Relaxed structures from a DFT study of In on Si's site at the Si core of the basal 90° Shockley partial in SiC (P63mc)

They can include metastable forms and reference structures, such as a clean host or a free molecule. Learned potentials proposed many of the starting structures, and made any amorphous part.

The defect in the dipole's cell (C448InSi447, charge +1), relaxed in r2SCAN:
896
Lattice="19.5304 -20.1947 -1.4829 17.7455 20.1947 1.5496 0 0 12.3107" pbc="T T T"
C 7.011 -2.977 -0.084
Si 5.334 -2.252 -0.102
C 19.104 -17.97 -0.027
Si 20.904 -17.345 -0.031
C 20.983 -15.452 -0.008
C 15.69 -15.424 -0.007
Si 17.466 -14.799 -0.003
Si 22.777 -14.828 -0.003
C 17.498 -12.908 0.016
C 22.813 -12.924 0.022
Si 15.738 -12.272 0.019
Si 21.041 -12.288 0.022
Si 26.389 -12.319 0.044
C 10.428 -10.41 0.026
C 15.735 -10.396 0.035
C 21.05 -10.394 0.04
C 26.399 -10.402 0.049
Si 13.963 -9.774 0.036
Si 19.271 -9.761 0.041
Si 24.619 -9.752 0.047
C 8.647 -7.947 0.006
Si 10.419 -7.352 0.039
C 31.826 -5.328 0.035
Si 6.935 -4.849 -0.032
Si 28.184 -4.598 0.032
C 33.761 -2.817 0.007
C 28.185 -2.615 -0.003
Si 32.003 -2.166 0.001
C 13.939 -7.898 0.053
C 19.247 -7.866 0.059
C 24.615 -7.837 0.061
C 29.98 -7.841 0.055
Si 15.694 -7.257 0.06
Si 21.019 -7.234 0.063
Si 26.402 -7.189 0.063
C 10.411 -5.505 0.062
C 15.641 -5.375 0.084
C 20.961 -5.342 0.083
C 26.39 -5.273 0.08
Si 12.137 -4.816 0.084
Si 17.388 -4.728 0.087
Si 22.73 -4.695 0.085
C 12.082 -2.933 0.131
C 17.273 -2.835 0.109
C 22.587 -2.797 0.124
Si 15.478 -2.219 0.121
Si 20.779 -2.192 0.114
Si 26.2 -2.091 0.14
C 15.255 -0.334 0.148
C 20.589 -0.303 0.12
Si 18.773 0.324 0.117
Si 10.319 -2.406 0.156
Si 13.427 0.278 0.196
Si 24.057 0.378 0.183
C 25.853 -0.21 0.279
C 9.896 -0.573 0.452
C 8.309 -0.557 1.101
C 29.631 -0.199 1.336
C 4.438 -2.874 1.449
Si 7.89 -2.389 1.442
C 2.929 -0.318 1.416
Si 4.759 0.293 1.367
C 4.937 2.183 1.431
Si 6.778 2.766 1.438
Si 18.247 -17.332 1.514
C 23.656 -15.473 1.532
C 18.327 -15.442 1.532
Si 14.835 -14.773 1.534
Si 20.111 -14.812 1.535
Si 7.766 -7.345 1.539
C 7.779 -5.491 1.521
C 31.009 -2.765 1.537
Si 2.716 -2.213 1.453
Si 34.685 -2.191 1.537
Si 29.214 -2.067 1.505
C 34.886 -0.293 1.507
Si 36.689 0.333 1.511
Si 31.421 0.384 1.453
C 31.592 2.274 1.515
Si 33.367 2.885 1.524
Si 28.166 3.033 1.543
C 6.819 4.674 1.494
C 28.179 4.877 1.549
Si 29.949 5.46 1.548
C 12.21 9.772 1.55
Si 10.432 10.427 1.544
C 15.802 12.308 1.53
C 21.1 12.287 1.534
Si 17.586 12.931 1.528
Si 22.871 12.891 1.535
Si 12.247 12.962 1.531
C 17.647 14.824 1.507
C 22.909 14.766 1.512
Si 14.111 15.477 1.509
Si 19.438 15.452 1.502
C 19.557 17.35 1.471
Si 17.816 17.994 1.475
C 14.856 -12.893 1.553
C 20.149 -12.915 1.556
C 25.487 -12.949 1.576
Si 13.093 -12.265 1.555
Si 18.383 -12.282 1.558
Si 23.712 -12.298 1.567
C 13.087 -10.403 1.571
C 18.386 -10.395 1.576
C 23.724 -10.393 1.582
Si 11.313 -9.801 1.568
Si 16.613 -9.763 1.578
Si 21.942 -9.757 1.582
Si 27.292 -9.756 1.592
C 11.301 -7.942 1.578
C 16.585 -7.875 1.596
C 21.926 -7.852 1.599
C 27.299 -7.83 1.598
Si 13.052 -7.295 1.593
Si 18.349 -7.243 1.601
Si 23.707 -7.212 1.601
Si 29.083 -7.184 1.588
C 13.017 -5.423 1.619
C 18.29 -5.356 1.622
C 23.664 -5.309 1.618
C 29.099 -5.245 1.576
Si 9.542 -4.914 1.602
Si 14.749 -4.751 1.627
Si 20.047 -4.716 1.625
Si 30.93 -4.671 1.566
Si 25.447 -4.649 1.622
C 19.919 -2.821 1.648
Si 18.117 -2.203 1.65
C 10.51 2.084 1.648
C 15.938 2.201 1.646
C 21.247 2.232 1.638
C 26.431 2.401 1.637
Si 12.304 2.768 1.645
Si 17.699 2.837 1.634
Si 22.978 2.885 1.637
C 12.238 4.67 1.602
C 17.615 4.726 1.607
C 22.918 4.769 1.607
Si 8.627 5.284 1.56
Si 14.021 5.329 1.601
Si 19.376 5.367 1.603
Si 24.654 5.452 1.599
C 8.636 7.215 1.554
C 13.993 7.236 1.577
C 19.34 7.259 1.581
C 24.64 7.316 1.58
C 29.954 7.325 1.564
Si 12.205 7.859 1.568
Si 17.558 7.88 1.576
Si 22.865 7.905 1.579
Si 28.18 7.932 1.568
C 17.552 9.771 1.556
C 22.855 9.774 1.562
Si 15.777 10.405 1.55
Si 21.087 10.402 1.555
Si 26.397 10.388 1.567
C 9.557 -3.085 1.667
C 14.648 -2.859 1.658
C 25.352 -2.743 1.68
Si 12.866 -2.259 1.679
Si 23.478 -2.163 1.655
C 17.922 -0.316 1.659
C 23.219 -0.277 1.697
Si 16.106 0.309 1.676
Si 21.416 0.339 1.667
C 12.577 -0.377 1.762
Si 10.705 0.186 1.891
Si 26.621 0.553 1.867
Si 7.493 0.207 2.748
Si 28.827 0.547 2.826
C 5.619 -0.359 2.877
Si 20.901 -17.346 3.047
Si 6.935 -4.849 3.046
C 7.012 -2.977 2.994
Si 5.334 -2.252 2.975
C 32.236 -0.267 3.004
Si 2.073 0.321 2.965
Si 34.036 0.348 3.037
C 7.685 2.104 2.968
C 2.239 2.212 2.986
Si 4.056 2.825 2.979
Si 5.93 5.33 3.034
C 14.983 14.836 3.05
C 20.291 14.809 3.046
Si 22.072 15.425 3.042
Si 16.785 15.462 3.044
C 16.905 17.361 3.022
C 19.099 -17.971 3.051
C 20.981 -15.453 3.07
C 15.687 -15.425 3.07
Si 17.463 -14.8 3.073
Si 22.776 -14.829 3.075
C 17.497 -12.909 3.093
C 22.813 -12.924 3.1
Si 15.737 -12.273 3.095
Si 21.041 -12.288 3.099
Si 26.388 -12.32 3.122
C 10.428 -10.412 3.104
C 15.734 -10.397 3.113
C 21.05 -10.393 3.117
C 26.398 -10.404 3.127
Si 13.962 -9.776 3.113
Si 19.271 -9.761 3.118
Si 24.618 -9.752 3.124
C 8.648 -7.947 3.084
C 13.939 -7.899 3.13
C 19.248 -7.865 3.137
C 24.615 -7.834 3.138
C 29.977 -7.835 3.127
Si 10.419 -7.352 3.116
Si 15.694 -7.258 3.138
Si 21.02 -7.233 3.14
Si 26.401 -7.188 3.138
C 10.411 -5.505 3.14
C 26.385 -5.265 3.148
C 31.818 -5.324 3.106
Si 28.18 -4.59 3.11
C 33.741 -2.815 3.076
C 28.172 -2.607 3.079
Si 31.972 -2.161 3.064
C 34.206 2.238 3.06
C 29.01 2.395 3.055
Si 9.545 2.691 3.139
Si 30.769 2.948 3.056
C 9.528 4.624 3.118
C 14.936 4.708 3.146
C 20.274 4.74 3.146
C 25.541 4.844 3.133
C 30.812 4.818 3.08
Si 11.321 5.293 3.132
Si 16.709 5.353 3.141
Si 22.024 5.39 3.14
Si 27.296 5.479 3.095
C 11.311 7.216 3.109
C 16.672 7.251 3.119
C 21.994 7.274 3.12
C 27.293 7.334 3.104
Si 9.531 7.858 3.094
Si 14.885 7.87 3.113
Si 20.217 7.888 3.117
Si 25.518 7.926 3.114
C 9.538 9.78 3.082
C 14.885 9.769 3.092
C 20.207 9.77 3.097
C 25.511 9.781 3.107
Si 13.107 10.409 3.086
Si 18.438 10.404 3.092
Si 23.736 10.393 3.098
C 13.132 12.321 3.071
C 18.459 12.3 3.07
C 23.739 12.264 3.079
Si 14.924 12.939 3.067
Si 20.235 12.921 3.069
C 15.64 -5.375 3.161
C 20.964 -5.34 3.159
Si 12.138 -4.816 3.162
Si 17.387 -4.728 3.165
Si 22.733 -4.696 3.163
C 12.082 -2.933 3.209
C 17.268 -2.835 3.187
C 22.609 -2.8 3.187
Si 10.32 -2.406 3.234
Si 15.476 -2.219 3.199
Si 20.781 -2.191 3.186
Si 26.221 -2.082 3.192
C 15.256 -0.333 3.225
C 20.57 -0.304 3.2
Si 18.764 0.323 3.197
Si 24.034 0.373 3.247
C 13.246 2.17 3.197
C 18.603 2.216 3.177
C 23.862 2.266 3.18
Si 15.019 2.817 3.18
Si 20.351 2.854 3.171
Si 25.558 2.987 3.161
C 25.829 -0.217 3.349
Si 13.427 0.278 3.273
C 9.897 -0.573 3.53
C 8.309 -0.557 4.179
C 29.613 -0.205 4.408
Si 4.76 0.293 4.445
C 4.439 -2.874 4.527
Si 7.89 -2.389 4.52
Si 2.716 -2.213 4.531
C 2.931 -0.318 4.494
Si 31.398 0.386 4.516
C 4.937 2.183 4.509
Si 6.778 2.766 4.516
C 18.003 19.891 4.533
Si 18.244 -17.332 4.592
C 23.656 -15.473 4.61
C 18.324 -15.443 4.61
Si 14.833 -14.773 4.61
Si 20.11 -14.813 4.612
C 14.855 -12.894 4.631
C 20.149 -12.915 4.633
Si 13.092 -12.267 4.632
Si 18.383 -12.283 4.635
Si 23.712 -12.298 4.644
C 13.087 -10.404 4.648
Si 11.313 -9.801 4.645
Si 7.766 -7.345 4.616
C 7.779 -5.492 4.599
C 29.096 -5.248 4.649
Si 30.927 -4.673 4.639
C 31.001 -2.766 4.611
Si 34.675 -2.19 4.607
Si 29.205 -2.073 4.585
C 34.862 -0.292 4.588
Si 36.679 0.334 4.59
C 31.584 2.272 4.588
Si 33.361 2.884 4.597
Si 28.163 3.033 4.6
C 6.819 4.674 4.571
C 28.178 4.874 4.623
Si 8.627 5.283 4.638
Si 29.948 5.458 4.62
C 8.635 7.214 4.631
C 29.953 7.323 4.641
Si 12.205 7.859 4.646
Si 28.18 7.929 4.644
C 12.209 9.772 4.627
C 17.552 9.771 4.634
C 22.856 9.772 4.64
Si 10.431 10.429 4.619
Si 15.778 10.404 4.628
Si 21.087 10.401 4.633
Si 26.397 10.388 4.644
C 15.803 12.307 4.609
C 21.1 12.286 4.612
Si 17.587 12.93 4.606
Si 22.871 12.891 4.613
Si 12.245 12.965 4.605
C 17.649 14.824 4.586
C 22.909 14.766 4.59
Si 14.105 15.478 4.583
Si 19.439 15.452 4.58
C 19.559 17.35 4.55
Si 17.818 17.994 4.553
C 25.487 -12.949 4.654
C 18.386 -10.396 4.653
C 23.723 -10.394 4.659
Si 16.613 -9.764 4.655
Si 21.941 -9.757 4.659
Si 27.292 -9.758 4.668
C 11.301 -7.942 4.655
C 16.585 -7.876 4.674
C 21.925 -7.853 4.676
C 27.299 -7.832 4.671
Si 13.053 -7.295 4.671
Si 18.349 -7.244 4.678
Si 23.705 -7.214 4.68
Si 29.082 -7.186 4.662
C 13.017 -5.423 4.697
C 18.289 -5.356 4.699
C 23.661 -5.312 4.697
Si 9.542 -4.914 4.68
Si 14.75 -4.751 4.705
Si 20.047 -4.716 4.702
Si 25.444 -4.657 4.692
C 9.557 -3.085 4.744
C 14.649 -2.859 4.737
C 19.919 -2.821 4.72
C 25.346 -2.752 4.696
Si 18.116 -2.203 4.725
Si 23.471 -2.17 4.727
C 17.92 -0.316 4.741
Si 21.401 0.339 4.742
C 10.511 2.084 4.725
C 15.938 2.201 4.724
C 21.245 2.232 4.715
C 26.424 2.405 4.697
Si 12.304 2.768 4.723
Si 17.699 2.837 4.713
Si 22.975 2.888 4.707
C 12.238 4.67 4.68
C 17.615 4.726 4.686
C 22.918 4.769 4.682
Si 14.021 5.329 4.679
Si 19.376 5.367 4.681
Si 24.656 5.448 4.666
C 13.993 7.237 4.655
C 19.34 7.259 4.659
C 24.641 7.312 4.655
Si 17.558 7.88 4.654
Si 22.865 7.904 4.655
Si 12.866 -2.259 4.758
C 12.578 -0.377 4.84
C 23.199 -0.282 4.766
Si 16.105 0.309 4.756
Si 26.595 0.559 4.901
Si 10.705 0.186 4.969
Si 7.493 0.207 5.826
Si 28.78 0.556 5.862
C 5.62 -0.359 5.955
Si 2.074 0.321 6.04
C 7.685 2.104 6.045
C 19.099 -17.971 6.127
Si 20.902 -17.346 6.124
C 20.982 -15.453 6.147
C 15.683 -15.424 6.148
Si 6.935 -4.849 6.123
C 7.012 -2.977 6.072
C 33.744 -2.809 6.147
Si 5.335 -2.252 6.053
Si 31.976 -2.167 6.133
C 32.181 -0.264 6.093
Si 34.022 0.353 6.123
C 2.239 2.212 6.063
C 34.194 2.239 6.139
C 29.006 2.389 6.121
Si 4.056 2.825 6.056
Si 30.764 2.95 6.122
Si 5.93 5.33 6.112
C 13.131 12.323 6.146
C 18.459 12.3 6.148
Si 14.923 12.94 6.143
Si 20.235 12.92 6.146
C 14.981 14.839 6.124
C 20.291 14.809 6.124
Si 22.072 15.424 6.12
Si 16.783 15.464 6.119
C 16.899 17.364 6.095
Si 17.464 -14.8 6.152
Si 22.776 -14.829 6.152
C 17.496 -12.909 6.171
C 22.813 -12.924 6.177
Si 15.736 -12.274 6.172
Si 21.041 -12.289 6.176
Si 26.388 -12.319 6.2
C 10.429 -10.412 6.181
C 15.734 -10.397 6.19
C 21.049 -10.395 6.193
C 26.399 -10.403 6.205
Si 13.963 -9.775 6.19
Si 19.271 -9.762 6.196
Si 24.618 -9.755 6.201
C 8.648 -7.948 6.161
C 13.939 -7.899 6.207
C 19.246 -7.866 6.214
C 24.613 -7.84 6.215
C 29.979 -7.841 6.199
Si 10.42 -7.352 6.194
Si 15.694 -7.257 6.215
Si 21.018 -7.235 6.219
Si 26.4 -7.195 6.212
C 10.411 -5.505 6.217
C 15.641 -5.375 6.239
C 20.96 -5.344 6.236
C 26.385 -5.282 6.216
C 31.82 -5.323 6.179
Si 12.137 -4.816 6.24
Si 17.389 -4.728 6.243
Si 22.728 -4.699 6.243
Si 28.176 -4.608 6.187
C 28.165 -2.626 6.16
Si 26.188 -2.126 6.241
Si 9.545 2.691 6.216
Si 25.556 3.005 6.209
C 9.528 4.623 6.195
C 14.936 4.708 6.224
C 20.275 4.74 6.224
C 30.809 4.816 6.156
C 25.542 4.85 6.208
Si 11.321 5.293 6.209
Si 16.709 5.353 6.22
Si 22.025 5.392 6.217
Si 27.301 5.474 6.172
C 11.311 7.215 6.187
C 16.672 7.251 6.196
C 21.995 7.274 6.197
C 27.296 7.329 6.183
Si 9.531 7.858 6.17
Si 14.885 7.87 6.191
Si 20.217 7.888 6.194
Si 25.519 7.921 6.191
C 9.538 9.779 6.158
C 14.884 9.769 6.17
C 20.208 9.77 6.175
C 25.512 9.778 6.184
Si 13.107 10.41 6.163
Si 18.438 10.404 6.169
Si 23.737 10.392 6.176
C 23.739 12.263 6.157
C 12.082 -2.933 6.287
C 17.273 -2.835 6.265
C 22.585 -2.799 6.255
Si 10.32 -2.406 6.312
Si 15.478 -2.219 6.277
Si 20.776 -2.192 6.259
C 15.255 -0.334 6.305
C 20.578 -0.303 6.285
Si 18.767 0.323 6.279
Si 23.991 0.381 6.304
C 13.246 2.17 6.275
C 18.605 2.216 6.256
C 23.863 2.273 6.254
Si 15.019 2.817 6.259
Si 20.353 2.854 6.25
C 25.796 -0.23 6.381
Si 13.427 0.278 6.352
C 9.897 -0.573 6.607
C 8.309 -0.558 7.256
C 29.387 -0.198 7.533
Si 4.76 0.293 7.522
C 4.438 -2.874 7.604
C 25.243 -2.826 7.64
Si 7.89 -2.389 7.597
Si 2.716 -2.213 7.608
C 2.93 -0.318 7.57
Si 31.407 0.42 7.621
C 4.937 2.183 7.586
Si 6.779 2.767 7.594
C 6.819 4.674 7.649
C 19.556 17.35 7.627
Si 17.815 17.994 7.628
C 18.004 19.891 7.606
Si 18.248 -17.331 7.668
C 23.656 -15.473 7.687
C 18.326 -15.442 7.687
Si 14.835 -14.773 7.692
Si 20.111 -14.812 7.689
C 14.853 -12.895 7.709
C 20.149 -12.915 7.711
C 25.487 -12.949 7.731
Si 13.092 -12.265 7.711
Si 18.383 -12.282 7.713
Si 23.712 -12.298 7.722
C 13.087 -10.403 7.725
C 18.386 -10.396 7.731
C 23.723 -10.394 7.737
Si 11.313 -9.8 7.723
Si 16.613 -9.764 7.733
Si 21.939 -9.761 7.737
Si 27.291 -9.754 7.748
C 11.301 -7.942 7.733
Si 7.766 -7.346 7.694
Si 13.053 -7.295 7.748
Si 29.086 -7.195 7.735
C 7.779 -5.492 7.677
C 29.108 -5.274 7.715
Si 30.931 -4.673 7.712
C 31.03 -2.751 7.667
Si 34.676 -2.19 7.683
Si 29.228 -2.124 7.666
C 34.872 -0.292 7.655
Si 36.684 0.333 7.662
C 31.567 2.287 7.673
Si 33.363 2.89 7.679
Si 28.177 3.019 7.67
C 28.18 4.859 7.706
Si 8.627 5.284 7.716
Si 24.659 5.445 7.749
Si 29.948 5.456 7.699
C 8.636 7.214 7.709
C 13.993 7.236 7.732
C 19.34 7.26 7.737
C 24.643 7.309 7.733
C 29.953 7.32 7.719
Si 12.205 7.859 7.724
Si 17.558 7.88 7.732
Si 22.866 7.902 7.733
Si 28.18 7.93 7.722
C 12.209 9.771 7.704
C 17.552 9.771 7.712
C 22.857 9.771 7.717
Si 10.432 10.426 7.695
Si 15.777 10.405 7.706
Si 21.088 10.401 7.711
Si 26.397 10.387 7.722
C 15.802 12.308 7.686
C 21.1 12.286 7.689
Si 17.586 12.931 7.683
Si 22.872 12.891 7.691
Si 12.245 12.964 7.681
C 17.647 14.825 7.662
C 22.909 14.766 7.667
Si 14.104 15.48 7.657
Si 19.438 15.452 7.657
C 16.585 -7.876 7.751
C 21.92 -7.861 7.754
C 27.297 -7.827 7.752
Si 18.349 -7.244 7.756
Si 23.698 -7.224 7.758
C 13.017 -5.423 7.774
C 18.29 -5.357 7.777
C 23.648 -5.337 7.774
Si 9.542 -4.914 7.758
Si 14.75 -4.751 7.783
Si 20.049 -4.717 7.781
Si 25.424 -4.671 7.75
C 9.557 -3.085 7.822
C 14.649 -2.859 7.814
C 19.928 -2.822 7.803
Si 12.866 -2.259 7.835
Si 18.121 -2.204 7.806
Si 23.476 -2.186 7.789
C 17.922 -0.317 7.82
Si 16.106 0.308 7.834
Si 21.419 0.339 7.83
C 10.51 2.084 7.803
C 15.939 2.201 7.802
C 21.253 2.232 7.794
C 26.439 2.415 7.753
Si 12.304 2.768 7.801
Si 17.7 2.837 7.791
Si 22.979 2.898 7.789
C 12.238 4.67 7.758
C 17.615 4.726 7.763
C 22.92 4.774 7.76
Si 14.021 5.329 7.757
Si 19.377 5.368 7.759
C 12.577 -0.377 7.917
C 23.242 -0.277 7.862
Si 26.372 0.621 7.872
Si 10.705 0.186 8.047
Si 7.493 0.207 8.903
C 5.619 -0.359 9.032
C 7.011 -2.977 9.149
Si 5.334 -2.252 9.13
Si 2.075 0.321 9.117
Si 29.05 0.575 9.135
C 7.685 2.104 9.123
C 2.239 2.212 9.14
Si 4.056 2.825 9.133
C 19.102 -17.97 9.204
Si 20.903 -17.345 9.201
C 20.982 -15.453 9.225
C 15.689 -15.423 9.226
Si 17.466 -14.799 9.23
Si 22.777 -14.828 9.23
C 17.498 -12.908 9.248
C 8.647 -7.947 9.239
Si 6.935 -4.849 9.201
C 33.747 -2.811 9.229
C 28.451 -2.735 9.236
Si 31.982 -2.168 9.218
C 32.219 -0.263 9.154
Si 34.042 0.352 9.188
C 34.2 2.24 9.213
C 28.979 2.38 9.231
Si 30.778 2.958 9.228
C 30.803 4.817 9.24
Si 5.93 5.33 9.189
Si 9.531 7.86 9.248
C 9.538 9.782 9.236
C 14.884 9.77 9.247
Si 13.106 10.41 9.241
Si 18.438 10.405 9.247
C 13.13 12.324 9.223
C 18.459 12.3 9.225
C 23.739 12.263 9.235
Si 14.922 12.941 9.22
Si 20.235 12.92 9.224
C 14.98 14.841 9.201
C 20.291 14.809 9.201
Si 22.072 15.424 9.197
Si 16.783 15.464 9.197
C 16.899 17.364 9.172
C 22.813 -12.924 9.255
Si 15.737 -12.273 9.251
Si 21.041 -12.289 9.254
Si 26.389 -12.319 9.277
C 10.428 -10.41 9.259
C 15.734 -10.396 9.267
C 21.049 -10.396 9.272
C 26.399 -10.403 9.283
Si 13.963 -9.775 9.268
Si 19.271 -9.762 9.274
Si 24.62 -9.752 9.28
C 13.939 -7.899 9.285
C 19.246 -7.866 9.292
C 24.615 -7.837 9.293
C 29.978 -7.838 9.282
Si 10.419 -7.352 9.271
Si 15.694 -7.258 9.293
Si 21.018 -7.236 9.296
Si 26.4 -7.175 9.294
C 10.411 -5.505 9.295
C 15.641 -5.375 9.317
C 20.962 -5.343 9.315
C 31.819 -5.32 9.258
C 26.389 -5.243 9.305
Si 12.138 -4.817 9.317
Si 17.389 -4.729 9.32
Si 22.735 -4.705 9.32
Si 28.235 -4.627 9.269
C 17.273 -2.836 9.343
C 22.62 -2.805 9.346
Si 20.794 -2.195 9.343
In 26.36 -2.125 9.343
C 18.608 2.215 9.333
C 23.867 2.294 9.335
Si 9.545 2.691 9.294
Si 15.019 2.817 9.336
Si 20.356 2.855 9.328
Si 25.575 2.991 9.346
C 9.528 4.624 9.273
C 14.936 4.708 9.302
C 20.277 4.74 9.302
C 25.551 4.841 9.286
Si 11.32 5.293 9.287
Si 16.709 5.353 9.297
Si 22.027 5.391 9.297
Si 27.303 5.478 9.253
C 11.311 7.216 9.264
C 16.672 7.251 9.274
C 21.996 7.274 9.275
C 27.296 7.332 9.258
Si 14.885 7.87 9.268
Si 20.218 7.888 9.272
Si 25.519 7.923 9.268
C 20.208 9.77 9.253
C 25.512 9.779 9.262
Si 23.737 10.392 9.254
C 12.082 -2.933 9.364
Si 10.32 -2.406 9.389
Si 15.478 -2.219 9.354
C 15.255 -0.334 9.382
C 20.585 -0.305 9.362
Si 13.427 0.278 9.429
Si 18.772 0.322 9.356
Si 24.061 0.425 9.401
C 13.246 2.17 9.353
C 26.009 0.014 9.496
C 9.896 -0.573 9.685
C 8.309 -0.557 10.334
C 2.93 -0.318 10.647
C 29.667 -0.223 10.626
Si 4.76 0.293 10.599
Si 18.251 -17.331 10.747
C 4.438 -2.874 10.681
Si 7.89 -2.389 10.675
Si 2.715 -2.213 10.685
C 34.877 -0.292 10.732
Si 36.687 0.333 10.739
Si 31.464 0.39 10.714
C 4.937 2.183 10.664
Si 6.778 2.767 10.671
C 6.819 4.674 10.727
C 17.647 14.825 10.739
C 22.909 14.766 10.745
Si 14.106 15.48 10.737
Si 19.438 15.452 10.734
C 19.557 17.35 10.704
Si 17.815 17.994 10.706
C 18.005 19.891 10.681
C 23.656 -15.473 10.765
C 18.328 -15.441 10.765
Si 14.838 -14.769 10.771
Si 20.112 -14.812 10.768
C 14.857 -12.891 10.787
C 20.15 -12.915 10.789
C 25.487 -12.949 10.809
Si 13.094 -12.263 10.79
Si 18.384 -12.282 10.791
Si 23.712 -12.298 10.8
C 13.087 -10.402 10.804
C 18.386 -10.395 10.809
C 23.724 -10.393 10.815
Si 11.313 -9.8 10.801
Si 16.613 -9.764 10.811
Si 21.94 -9.76 10.815
Si 27.291 -9.753 10.824
C 11.301 -7.941 10.811
C 16.585 -7.876 10.829
C 21.922 -7.859 10.832
C 27.299 -7.826 10.83
Si 7.766 -7.345 10.771
Si 13.053 -7.295 10.826
Si 18.349 -7.244 10.834
Si 23.701 -7.22 10.835
Si 29.088 -7.194 10.827
C 7.779 -5.491 10.754
C 29.115 -5.272 10.821
Si 9.542 -4.914 10.835
Si 30.944 -4.68 10.806
C 31.064 -2.775 10.794
Si 34.679 -2.191 10.766
Si 29.288 -2.118 10.759
C 31.589 2.277 10.752
Si 33.371 2.889 10.759
Si 28.163 3.054 10.809
C 12.237 4.67 10.836
C 17.615 4.726 10.84
C 22.921 4.773 10.841
C 28.184 4.887 10.785
Si 8.627 5.284 10.793
Si 14.02 5.329 10.834
Si 19.377 5.368 10.836
Si 24.661 5.445 10.831
Si 29.952 5.467 10.788
C 8.636 7.215 10.787
C 13.993 7.237 10.81
C 19.34 7.26 10.814
C 24.644 7.31 10.809
C 29.956 7.328 10.798
Si 12.205 7.859 10.801
Si 17.558 7.88 10.81
Si 22.867 7.902 10.811
Si 28.18 7.931 10.8
C 12.209 9.772 10.782
C 17.551 9.771 10.789
C 22.856 9.771 10.795
Si 10.432 10.428 10.775
Si 15.777 10.405 10.783
Si 21.088 10.401 10.788
Si 26.397 10.388 10.8
C 15.802 12.309 10.763
C 21.1 12.286 10.767
Si 17.586 12.931 10.76
Si 22.871 12.891 10.768
Si 12.244 12.965 10.759
C 13.017 -5.423 10.852
C 18.29 -5.357 10.855
C 23.652 -5.33 10.853
Si 14.75 -4.751 10.86
Si 20.049 -4.717 10.858
Si 25.427 -4.654 10.88
C 9.557 -3.085 10.899
C 14.649 -2.859 10.891
C 19.929 -2.822 10.879
Si 12.866 -2.259 10.913
Si 18.122 -2.204 10.882
Si 23.481 -2.183 10.909
C 17.922 -0.317 10.895
C 23.271 -0.279 10.923
Si 16.106 0.308 10.911
Si 21.435 0.341 10.894
C 10.51 2.084 10.881
C 15.94 2.201 10.879
C 21.255 2.232 10.87
C 26.436 2.454 10.904
Si 12.304 2.768 10.879
Si 17.7 2.838 10.868
Si 22.983 2.895 10.877
C 12.577 -0.377 10.995
C 25.245 -2.807 11.051
Si 10.705 0.186 11.124
Si 26.652 0.624 11.146
Si 7.492 0.207 11.981
C 5.619 -0.359 12.11
Si 28.848 0.563 12.1
C 32.261 -0.27 12.248
Si 2.074 0.321 12.196
C 7.685 2.104 12.201
C 2.24 2.212 12.218
Si 4.056 2.825 12.211
Si 34.055 0.349 12.276
C 34.209 2.239 12.293
C 29.024 2.407 12.301
Si 30.779 2.956 12.303
C 30.816 4.824 12.316
Si 5.93 5.33 12.267
Si 27.297 5.484 12.336
C 11.311 7.216 12.342
C 27.295 7.338 12.338
Si 9.53 7.86 12.326
Si 14.885 7.87 12.346
Si 20.218 7.888 12.35
Si 25.518 7.924 12.347
C 9.538 9.782 12.315
C 14.884 9.77 12.325
C 20.207 9.77 12.33
C 25.51 9.78 12.339
Si 13.106 10.411 12.319
Si 18.438 10.405 12.324
Si 23.736 10.393 12.332
C 13.13 12.325 12.302
C 18.458 12.3 12.303
C 23.739 12.264 12.312
Si 14.922 12.94 12.299
Si 20.234 12.921 12.301
C 14.981 14.839 12.28
C 20.29 14.809 12.278
Si 22.071 15.424 12.275
Si 16.783 15.463 12.275
C 16.901 17.363 12.251
C 13.246 2.17 12.43
C 18.607 2.216 12.409
C 23.868 2.271 12.417
Si 9.545 2.691 12.372
Si 15.019 2.817 12.413
Si 20.355 2.853 12.405
Si 25.559 3.007 12.425
C 9.528 4.624 12.351
C 14.936 4.708 12.379
C 20.276 4.74 12.379
C 25.54 4.858 12.377
Si 11.32 5.293 12.365
Si 16.709 5.353 12.374
Si 22.026 5.392 12.376
C 16.672 7.251 12.351
C 21.996 7.274 12.354
C 18.005 19.891 13.761
